Simulation summary

With MS0, we obtain for Pt substituting for In in YInO3 [P63cm] (1 in 6) a computed gap between filled and empty levels of 0.661 eV. Calculations on the neutral hafnium self-interstitial in ZrHfSe<sub>3</sub>Te [Pm] (simulation box of 24 atoms) with HSE06+D3(BJ) yield a computed gap between filled and empty levels of 0.000 eV. Calculations on Be substituting for Si (site 2 of 3) in open-framework Si (Si24) [Cmcm] (4.17% Be) with HSE yield a computed gap between filled and empty levels of 0.000 eV. Calculations on arsenic substituting for tellurium (next to 2 Mg and 2 Zn) in Zn<sub>3</sub>MgS<sub>2</sub>Te<sub>2</sub> [Pm] (12.5% As-doped) with HSE yield a computed gap between filled and empty levels of 0.290 eV. Calculations on silicon substituting for gallium in Al<sub>5</sub>GaN<sub>3</sub>P<sub>3</sub> [P3m1] (substituted fraction x = 1/4) with GGA-PBEsol yield a computed gap between filled and empty levels of 0.000 eV. With DD-RSH-CAM, we obtain for niobium substituting for cadmium in wurtz-stannite CdCu<sub>2</sub>SiS<sub>4</sub> (substituted fraction x = 1/4) a computed gap between filled and empty levels of 1.269 eV, a net spin moment of the cell of 1 μB and a largest spin moment on one atom of 0.684 μB. Calculations on O substituting for P (next to 1 Ga and 3 In) in In5GaP6 [P2] (1 in 12) with HSE yield a computed gap between filled and empty levels of 0.000 eV. With r2SCANh, we obtain for antimony substituting for phosphorus in AuCaP [P6<sub>3</sub>/mmc] (substituted fraction x = 1/8) a computed gap between filled and empty levels of 0.000 eV. Calculations on P substituting for O in cubic BaZrO3 [Pm-3m] (1 in 24) with DSH yield a computed gap between filled and empty levels of 2.187 eV, a net spin moment of the cell of 1 μB and a largest spin moment on one atom of 0.344 μB. Calculations on a neutral O vacancy (site 3 of 4) in LiFeSiO4 [Pc] (28-atom cell) with HSE yield a computed gap between filled and empty levels of 1.891 eV, a net spin moment of the cell of 18 μB and a largest spin moment on one atom of 4.003 μB. With HSE, we obtain for a neutral P-on-In antisite (next to 4 Sb) in In2Ga2PSb3 [P3m1] (32-atom cell) a computed gap between filled and empty levels of 0.000 eV. With HSE, we obtain for Sn<sub>7</sub>LiSe<sub>8</sub> [I4/mmm] (dopants on mutually distant sites) a computed gap between filled and empty levels of 0.000 eV. With r²SCAN, we obtain for a neutral hydrogen interstitial defect in GaK [Pnma] (simulation box of 32 atoms) a computed gap between filled and empty levels of 0.000 eV. Calculations on cadmium substituting for antimony (site 2 of 2) in CaSb [P-62m] (substituted fraction x = 1/18) with GGA-PBEsol yield a computed gap between filled and empty levels of 0.000 eV. With optB88-vdW, we obtain for strontium substituting for potassium (site 3 of 3) in Sn<sub>2</sub>Zn<sub>2</sub>NaK<sub>3</sub> [Pm] (substituted fraction x = 1/12) a computed gap between filled and empty levels of 0.000 eV. Calculations on a neutral tellurium-on-germanium antisite defect in PtGeTe [Pca2<sub>1</sub>] (simulation box of 24 atoms) with AM05 yield a computed gap between filled and empty levels of 0.000 eV. Calculations on Al substituting for Ge in SnGe3Te4 [R3m] (1 in 12) with HSE yield a computed gap between filled and empty levels of 0.000 eV. With evGW0@r2SCAN, we obtain for boron substituting for nitrogen (site 2 of 2) in AgC<sub>4</sub>N<sub>3</sub> [Ima2] (16.7% B-doped) a computed gap between filled and empty levels of 3.155 eV. Calculations on H<sub>2</sub>FePO<sub>5</sub> [C2/c] with GGA-PBEsol (remark: not the ground state) yield a computed gap between filled and empty levels of 0.162 eV. Calculations on the neutral phosphorus vacancy (site 2 of 4) in Al<sub>4</sub>P<sub>3</sub>As [Amm2] (simulation box of 32 atoms) with B3PW91 yield a computed gap between filled and empty levels of 0.000 eV. With r2SCAN+rVV10, we obtain for Sn substituting for Pd in pyrite-type PdN2 [Pa-3] (1 in 16) a computed gap between filled and empty levels of 0.000 eV. With GGA-PBEsol, we obtain for potassium substituting for cesium in AuAgCs<sub>2</sub>Te<sub>2</sub> [P-6m2] (substituted fraction x = 1/8) a computed gap between filled and empty levels of 0.000 eV. Calculations on In substituting for Ga (site 3 of 3) in Ga7AlAs8 [R3] (1 in 14) with vdW-DF-cx yield a computed gap between filled and empty levels of 0.023 eV. With r2SCAN+D3(BJ)-ATM, we obtain for strontium substituting for tungsten in wolframite-type WMgO<sub>4</sub> [P2/c] (substituted fraction x = 1/8) a computed gap between filled and empty levels of 1.475 eV.